Computed values

formula, space group, case, theory, remark, result
ferroelectric lithium tantalate, "R3c, #161", "substitutional zinc on the tantalum site (ZnTa), 1 of 8 replaced", DFT-r2SCAN, -, net spin magnetic moment per cell 3 Bohr magnetons; largest atomic spin magnetic moment 0.784 Bohr magnetons
(110)-oriented ZnPt5 surface, "P4/mmm, #123", d_slab = 9.7 Å, DFT-HSE06, -, work function Φ 5.48 eV
(100)-oriented Sc4AsS3 surface, "I4/mmm, #139", d_slab = 10.4 Å, DFT-HSE06, -, DOS within ~0.2 eV of EF 0.457 states/eV per atom
BiSnAu2, "Pmmn, #59", -, PET-OMAD-S (machine-learned potential), -, formation energy from the elements -0.13 eV atom⁻¹
TaMo2TiSi4, "Pmm2, #25", "substitutional vanadium on the molybdenum site (next to 2 Mo, 6 Si and 4 Ta), 1 of 8 replaced", DFT-r2SCAN, -, DOS within ~0.4 eV of EF 0.445 states/eV per atom
Sr2YRh4Sb3, P-4m2, "neutral Sb vacancy (5-fold site), 30-atom cell", HISS, -, DOS within ~0.4 eV of EF 0.432 states/eV per atom
(100)-oriented Bi2Sr4O surface, "I4mm, #107", d_slab = 12.4 Å, MACE-MPA-0 (machine-learned potential), doubtful, surface energy 0.57 J m-2
Zn2Sr2P3, "P-1, #2", "substitutional arsenic on the phosphorus site (AsP) (4-fold site), 1 of 12 replaced", DFT-PBEsol, -, ΔE_sub 0.15 eV
SrBaGe3, "C2/c, #15", -, DFT-HSE06, -, DOS within ~0.4 eV of EF 0.408 states/eV per atom
Al5Ga2P4As3, "R3m, #160", "substitutional selenium on the phosphorus site (SeP) (site 3 of 4), 1 of 16 replaced", DFT-r2SCAN, -, a-axis length 3.938 Å; lattice parameter c 67.33 Å; change in cell volume per atom 0.265 %
stannite Cu2MnSnSe4, I-42m, -, AM05, -, DOS within ~0.4 eV of EF 0.171 states/eV per atom; spin polarization near EF 20.06 %; largest atomic spin magnetic moment 4.467 Bohr magnetons
ordered Cd0.2Hg0.8Se0.3S0.1Te0.6, "Pm, #6", -, PET-MAD-S 1.6 (machine-learned potential), -, bulk modulus 41 GPa
BaZrO3, I4/mcm, "Br substituting for O (6-fold site), 1 in 24", DFT-PBEsol, -, ΔE_sub 5.46 eV
WLiF6, "Fm-3m, #225", "substitutional chlorine on the fluorine site (ClF), 1 of 24 replaced", DFT-PBEsol, -, DOS within ~0.4 eV of EF 0.972 states/eV per atom
Mn4CaGe6, "I-42m, #121", -, DFT-r2SCAN, doubtful; without LO-TO splitting, highest optical phonon frequency at Γ 330 cm^-1
Ta5B2Ge, "I4/mcm, #140", -, optB88-vdW, -, DOS within ~0.4 eV of EF 0.351 states/eV per atom
InBi3Sb2Te9, "Cm, #8", "2D form, 1 monolayer", r2SCAN+D3(BJ)+SOC, doubtful, electron affinity (EA) 4.77 eV
Ag8Sb, I4/mmm, "(110) surface, 12.3 Å film", DFT-PBEsol, -, work function Φ 4.42 eV
GdSI, -, "Bi substituting for S in a sheet, 1 in 12", DFT-HSE06, "doubtful: the run may have ended in a false, metastable or unconverged electronic or spin state", net spin magnetic moment per cell 85 Bohr magnetons
Zr2HfN3, "P-6m2, #187", "neutral missing hafnium atom (VHf), 48 atoms per supercell, pure elements as reference", DFT-HSE06, doubtful: it includes the strain energy of another functional's geometry, defect formation energy 4.29 eV
(001)-oriented ordered RhAs0.5Sb0.5 surface, "P2_1/c, #14", d_slab = 14.4 Å, r2SCAN+SOC, -, work function Φ 4.82 eV
(100)-oriented nickel disulfide surface, "Pnnm, #58", d_slab = 4.5 Å, DFT-HSE06, doubtful: it includes the strain energy of another functional's geometry, surface energy 0.54 J m-2
SnScO2, "R-3m, #166", -, DFT-HSE06, -, DOS within ~0.2 eV of EF 0.092 states/eV per atom
ordered Ru5Si0.5Ge0.5, "C2/m, #12", -, mBEEF, -, DOS within ~0.4 eV of EF 1.008 states/eV per atom
Cr12SnSi3, Fm-3, -, r2SCAN+rVV10, -, volume per atom 11.7 Å^3/atom
(100)-oriented MnCaF6 surface, "C2/m, #12", d_slab = 11.7 Å, HSEsol, -, net spin moment 0.38 μ_B/atom
ordered TiPtS0.5Se3.5, "P3m1, #156", "neutral sulfur on the selenium site (SSe) (site 4 of 7), 36 atoms per supercell, pure elements as reference", r2SCAN+SOC, doubtful: it includes the strain energy of another functional's geometry, defect formation energy -0.11 eV
WHfO4, "C2/m, #12", -, DFT-PBEsol, -, formation energy from the elements -2.61 eV atom⁻¹
Ir3La8Te4Se, "R-3m, #166", "neutral selenium on the iridium site (SeIr), 32 atoms per supercell", r2SCAN+rVV10+SOC, -, DOS within ~0.4 eV of EF 0.622 states/eV per atom
MoZnInF6, P312, -, DFT-PBEsol, -, net spin moment 0.33 μ_B/atom
Cu3AsS4, "I-42m, #121", "substitutional tin on the arsenic site (SnAs), 1 of 4 replaced", DFT-PBEsol, -, DOS within ~0.4 eV of EF 0.335 states/eV per atom
Ga6N2P3As, "P3m1, #156", "substitutional tellurium on the arsenic site (TeAs), 1 of 4 replaced", DFT (LDA), doubtful: it includes the strain energy of another functional's geometry, ΔE_sub 0.96 eV